Calculated properties

## BaGaSnH (space group P3m1)
r2SCAN results
density: 5.59 g/cm³
energy above competing phases: -16 meV/atom
cohesive energy: 3.24 eV/atom

## BiN (space group P6₃/mmc)
r2SCAN results
density: 10.79 g/cm³
energy above competing phases: 1023 meV/atom
states at Fermi level: 0.16 per eV per atom

## (PCl₄)(TeCl₅) (space group P4/n)
r2SCAN+D4 results
density: 2.47 g/cm³
energy above competing phases: 17 meV/atom

## SrTc₂Si₂ (space group I4/mmm)
r2SCAN results
density: 6.06 g/cm³
energy above competing phases: 52 meV/atom
cohesive energy: 5.16 eV/atom
states at Fermi level: 0.51 per eV per atom

## YbCoC₂ (space group Amm2)
r2SCAN results
density: 9.09 g/cm³
energy above competing phases: -49 meV/atom
cohesive energy: 5.77 eV/atom
states at Fermi level: 0.44 per eV per atom

## LiBH4 (space group I-4)
rev-vdW-DF2 results
density: 0.71 g/cm³
energy above competing phases: 22 meV/atom
experimental value: LiBH4 (Pnma): density = 660 kg/m³ (298 K)

## Li₇Pt₄SnSb₃ (space group R3m)
r2SCAN results
density: 8.85 g/cm³
energy above competing phases: 7 meV/atom
cohesive energy: 3.69 eV/atom
states at Fermi level: 0.35 per eV per atom

## Na3AsSe4 (space group I-43m)
r2SCAN+rVV10 results
density: 3.92 g/cm³
energy above competing phases: -12 meV/atom
cohesive energy: 3.00 eV/atom